Simulation summary

A full inhibitor layer of benzoic acid (bound by PhCOOH + OH* → C7H5O2* + H2O) on amorphous Al2O3 with 7.2 OH per nm² (1.11 nm² cell, 4.5 molecules per nm²) was studied in optB88-vdW//r2SCAN+rVV10 (remark: r2SCAN+rVV10 missed its lab check on layers' densities and losses; one patch of a glass that a learned potential made; the slab has a lower form), where its reaction energy per molecule, averaged over the layer equals -0.78 eV and its adsorption reaction energy of the weakest-bound molecule in the layer (negative = exothermic) equals -0.79 eV.

MoSi2-type Au2Al (relaxed using the r2SCAN functional) was studied in r2SCAN + SOC (remark: the lattice has imaginary phonons at 295 K in one or more functionals), where its product of bulk resistivity and electron mean free path for current along a, with constant mean free path equals 10.1 ×10⁻¹⁶ Ω m², its (ρ₀λ)_c, constant mean free path equals 14.6 ×10⁻¹⁶ Ω m² and its product of bulk resistivity and electron mean free path ρ_0λ (constant λ, conductivity averaged over directions) equals 11.3 ×10⁻¹⁶ Ω m².

A surface Zn atom (bonded to 4 S; 2.0 Å below the surface's top heavy atom; one of 6 alike) of bare zinc-blende ZnS(110) was studied in HSE06 ΔSCF on r2SCAN+rVV10 geometries (remark: its lab check passed, but had no case like this; its calibration, in a metal, may not carry over), where its Zn 2p3/2 XPS binding energy on the vacuum scale with single-line experimental calibration equals 1027.33 eV.

chd (1,3-cyclohexadiene) adsorbed on Ir(111) (1.03 nm² cell, chd: 1,3-cyclohexadiene) was studied in optB88-vdW//rev-vdW-DF2 (remark: not checked against measurements; at best metastable in rev-vdW-DF2; a forced packing, past saturation), where its E_ads per adsorbate at 3.9 nm⁻² (average, negative = bound) equals -1.24 eV.

Within r2SCAN with HSE06 band edges, interstitial P in ZnInGaO4 (R3m) (in the growth that favours it most, with chemical potentials relative to the elements of -1.35 eV for P) (remark: a lower state may be missing; an unsure finite-size correction; not checked against measurements) is found to have a defect formation energy at the valence band maximum (q = +3) of -3.78 eV.

Within RPBE ΔSCF on r2SCAN+rVV10 geometries, a C atom (bonded to H and C; one of 2 alike) of gaseous acetylene (C2H2) (single molecule in vacuum) is found to have a C 1s XPS binding energy on the vacuum scale with single-line experimental calibration of 291.30 eV and a C 1s BE shift from C with 4 bonded H neighbors in CH4 vapor of 0.46 eV.

The 12 O atoms (those within 4 Å of the defect) at interstitial H (charge -1; as H on metal; nearest metals In at 1.8 Å, In at 2.1 Å, Zn at 2.3 Å, In at 3.2 Å and In at 3.3 Å) in amorphous In-Ga-Zn oxide (In:Ga:Zn = 5:1:3) was studied in r²SCAN (remark: not checked against measurements; a learned potential made the glass; usually not the lowest form at this charge; includes a lasting rearrangement of the glass; without the cell's charged background, about 0.2 eV higher per unit of positive charge), where its average initial-state O 1s BE shift vs. the same atoms in the defect-free cell equals -0.01 eV.

Ti on Mg's site in MgO (Fm-3m) (charge +2) was studied in r²SCAN, where its interatomic separation r(Ti-O) for the 6 O atoms closest to Ti equals 1.99 Å and its radial force constant k_r between Ti and each of its 6 nearest O neighbours equals 4.1 eV/Å².

gaseous SO2⁺ (doublet, cation of: sulfur dioxide) was studied in ωB97X-D3(BJ), where its Hirshfeld charge of the sulfur atom equals 0.91 e, its Hirshfeld (stockholder) charge of each O atom equals 0.04 e, its spin population (Hirshfeld) of the sulfur atom equals 0.39 and its Hirshfeld spin population per O atom equals 0.31.

Within DD-PBE0 + transition-state theory with r2SCAN prefactors, interstitial H in amorphous In-Ga-Zn oxide (In:Ga:Zn = 5:1:6) (162-atom sample no. 2) (remark: a learned potential made the glass; the activation energy is too high, to judge by measurements) is found to have a log10 diffusion coefficient (cm²/s) of the defect with charge +1 at T = 100 °C of -14.2, a log10 diffusion coefficient (cm²/s) of the defect with charge +1 at T = 200 °C of -11.7, a log10 diffusion coefficient (cm²/s) of the defect with charge +1 at T = 300 °C of -10.1 and a log10 diffusion coefficient (cm²/s) of the defect with charge +1 at T = 400 °C of -9.0.

Within CCSD(T)//ωB97X-D3(BJ), the Cl⁻ + AsClBr⁺ ion-pair channel of gas-phase AsCl2Br under electron impact (remark: not checked against measurements) is found to have a thermodynamic threshold (T = 0 K) of 8.05 eV.

Within r2SCAN + a Boltzmann size-effect model, ZrAu3 (Pmmn, orthorhombic) (top surface (111), transport along [10-1], monocrystalline, completely diffuse boundary scattering, cell chosen with a < b) (remark: not checked against measurements; its bulk resistivity comes from a calculation that missed its lab check) is found to have a thin-film resistivity at 295 K and 5 nm thickness of 58.2 μΩ cm, a thin-film resistivity at 295 K and 10 nm thickness of 47.6 μΩ cm and a thin-film resistivity at 295 K and 20 nm thickness of 42.2 μΩ cm.

Within LAK on r2SCAN geometries, a Ga atom (bonded to 5 O at 1.82 to 2.21 Å) in a-InGaZnO (In:Ga:Zn = 1:3:2) (defect-free quenched configuration #4) (remark: such values missed their lab check; a learned potential made the glass) is found to have a nuclear quadrupole coupling constant C_Q of ⁷¹Ga of 26.4 MHz.

the gas-phase reaction SbH2(OtBu) → SbH2 + OtBu was studied in a collision-limit estimate on r2SCAN-D4//PBE0-D3(BJ) (remark: not checked against measurements), where its upper-limit estimate of log10(k_∞ / s⁻¹) at T = 200 °C equals -8.9, its upper-limit estimate of log10(k_∞ / s⁻¹) at T = 300 °C equals -4.2 and its upper-limit estimate of log10(k_∞ / s⁻¹) at T = 400 °C equals -0.8.

the 19° (5 2 -7 -16)/(1 5 -6 -17) asymmetric GB in hcp Ru was studied in RPBE (remark: not checked against measurements), where its E_GB equals 1.99 J/m2.

Within r2SCAN+rVV10, the point defect Zn(Ge) in α-GeSe (Pnma, orthorhombic) is found to have a Bader charge on Zn for defect charge state q = 0 of 0.78 e and a Bader charge on Zn for defect charge state q = -2 of 0.49 e.

Within scalar-relativistic r2SCAN, an isolated pair of neutral H and Te atoms (lowest electronic state found, positive if the Te end is positive) is found to have a dipole moment at a separation of 0.25 Å of -0.13 D, a dipole moment at a separation of 0.3 Å of -0.14 D, a dipole moment at a separation of 0.35 Å of -0.16 D, a dipole moment at a separation of 0.4 Å of -0.20 D, a dipole moment at a separation of 0.45 Å of -0.28 D and a dipole moment at a separation of 0.5 Å of -0.39 D.

solid Ga2(C12H18N2O2)(Me)4 (C12H18N2O2 has SMILES CC([O-])=CC(C)=NCCN=C(C)C=C(C)[O-]) (P-1 molecular crystal, 1 f.u. per primitive unit cell, hypothetical packing using the Al analogue as template) was studied in rev-vdW-DF2 (remark: this method missed its lab check on differences between like compounds; melting and decomposition are ignored; this method overstates metal-organics' vapor pressures, on average over tenfold; this functional's sublimation energies depend on the pseudopotentials), where its log10 VP (Pa, 25 °C) equals -6.6, its log10 VP (Pa, 125 °C) equals -0.2, its log10 VP (Pa, 175 °C) equals 1.9, its log10 VP (Pa, 225 °C) equals 3.6 and its equilibrium sublimation temperature at p = 1 Torr equals 454 K.

the gas-phase dissociative ionization e⁻ + W(O)Me → WO + CH3⁺ + 2 e⁻ was studied in B2GP-PLYP-D3(BJ)//ωB97X-D3(BJ) (remark: not checked against measurements; a ground state's spin is unsure), where its thermodynamic threshold (T = 0 K) equals 12.40 eV.

Within ωB97M-V//PBE0-D3(BJ), the gas-phase reaction NbCl5(PH3) → NbCl5 + PH3 (remark: not checked against measurements) is found to have a bond-breaking enthalpy at 298 K of 54.6 kJ mol⁻¹, a reaction Gibbs free energy at 298 K and 1 bar of 10 kJ mol⁻¹, a reaction Gibbs free energy at 500 K and 1 bar of -21 kJ mol⁻¹ and a reaction Gibbs free energy at 700 K and 1 bar of -52 kJ mol⁻¹.

The reaction Ru(chd)(CO)2* + H2 → Ru(chd)(CO)2(H2) (which leaves the surface) on methylated amorphous SiO2 (a model of SiOCH), with 2.8 Si-CH3 and 1.4 OH per nm², carrying the product of Ru(chd)(CO)3 → Ru(chd)(CO)2* + CO (cell footprint 1.45 nm²) was studied in rev-vdW-DF2//r2SCAN+rVV10 (remark: not checked against measurements; one patch of a glass that a learned potential made; the slab may have a lower form), where its barrier height measured from the adsorbed state equals 0.32 eV, its transition-state energy relative to the separated reactants equals 0.23 eV, its ΔE_rxn (separated reactants → adsorbed products) equals -0.34 eV, its overall reaction energy, separated reactants to separated products equals 0.15 eV and its energy required to desorb the gaseous product equals 0.49 eV.

Within r2SCAN + T-matrix and Boltzmann transport, the point defect F(As) in cubic BAs (F-43m, cubic) (q = -1, spin 1/2, with off-center relaxation of F, phonon-electron scattering omitted) (remark: this method missed its lab check on dopants that give free carriers; leaves out scattering by the defect's spin or reorientation; rough, as it's largely extrapolated to long waves) is found to have a phononic thermal conductivity at 300 K with 1 × 10²¹ defects per cubic centimetre of 35.9 W/mK.

a single Cu adatom on Pd(100) was studied in r2SCAN+rVV10 (remark: this method missed its lab check on metal adatoms; the slab's magnetism may be an artefact), where its adsorption energy referenced to the isolated gas-phase atom (negative if bound) equals -3.774 eV.

gaseous CHClBrI (name: bromochloroiodomethane) was studied in ωB97M-V//ωB97X-D3(BJ), where its energy change of the cation on relaxation from the neutral geometry (with rearrangement) equals -0.28 eV and its adiabatic minus vertical energy of the anion (relaxed anion is a loose complex of fragments) equals -1.21 eV.

the first intermediate in the aqueous cleavage of the Si-N bond of Si(NH2)2F-NHSiH3 (a cluster model of silicon nitride) by water (no further explicit waters, etchant at 1 mol/L, associative path; at this point: adduct) was studied in B3LYP-D4/C-PCM, where its Si–N distance to the leaving group equals 1.741 Å, its new-bond length d(Si–O) equals 1.689 Å and its angle θ between the newly formed bond and the bond to the leaving group (LG) equals 117 °.

a rearranged NH2- and NH-terminated amorphous Si3N4 surface in which 1.7 NH2 groups per nm² have been replaced by chlorine (simulation cell with a 1.16 nm² cross-section parallel to the surface) was studied in r2SCAN+rVV10 (remark: one patch of a glass that a learned potential made), where its vacuum-level shift ΔE_vac from the unmodified surface, with the slab-interior potential as reference equals 0.55 eV.

Within a collision-limit estimate on r2SCAN-D4//PBE0-D3(BJ), the gas-phase reaction Zr(NHEt)(NMe2)3 → Zr(NMe2)3 + NHEt (remark: not checked against measurements) is found to have an upper-limit estimate of log10(k_∞ / s⁻¹) at T = 200 °C of -21.1, an upper-limit estimate of log10(k_∞ / s⁻¹) at T = 300 °C of -14.1 and an upper-limit estimate of log10(k_∞ / s⁻¹) at T = 400 °C of -9.1.

Within LDA on r2SCAN geometries, slip along [001] on the (110) plane of CuPd (Pm-3m, cubic) (remark: not checked against measurements) is found to have an unstable stacking energy, atoms relaxed only perpendicular to the fault plane of 1116 mJ/m².

[CrO3F]− in water (singlet, tetrahedral structure) was studied in ωB97M-V/SMD//B3LYP-D4 with no outer waters, where its highest occupied MO energy equals -10.592 eV, its E_LUMO (possibly a diffuse state) equals -0.467 eV, its implicit-solvent free energy of solvation equals -234.8 kJ mol⁻¹ and its magnitude of the dipole moment with the center of mass as origin equals 0.88 D.

Within HSE06 ΔSCF on r2SCAN geometries, the (F(i)–O(i)) defect complex in zinc-blende SiGe (F-43m, cubic) (an ordered alloy, charge -1, atom: O with 1 Si at 1.63 Å and 1 Ge at 1.82 Å, part of the defect) (remark: such values missed their lab check; one k-point can split like atoms by about 0.3 eV) is found to have an O 1s BE shift referenced to the O_i defect with charge 0 of -0.45 eV.

the CH3CH2SH···Si(O)(OSiH3)3 reactant complex on the gas-phase pathway to CH3CHSH + Si(OH)(OSiH3)3 (doublet; second reactant: a molecular model of a non-bridging oxygen, which is an Si-O radical; surface modeled: silica) was studied in ωB97X-D3(BJ), where its distance between the C and H atoms whose bond is broken in the reaction equals 1.10 Å, its Mayer bond order of the C–H bond broken in the reaction equals 0.94, its d(O–H) for the bond formed by the reaction equals 2.52 Å and its O-H Mayer bond order (bond formed by the reaction) equals 0.00.

The reaction [C4H9S]* + Ti(NMe2)4 → NMe2* + [C4H9S]Ti(NMe2)3 (Ti(NMe2)4 = tetrakis(dimethylamido)titanium) at a full inhibitor layer of butanethiol (bound by BuSH + OH* → C4H9S* + H2O; 2.7 per nm²), less one molecule per cell, on a-TiO2 with a surface OH coverage of 4.1 per nm² (cell footprint 1.46 nm²) was studied in rev-vdW-DF2//r2SCAN+rVV10 (remark: not checked against measurements; one patch of a glass that a learned potential made), where its overall reaction energy, separated reactants to separated products equals 0.07 eV.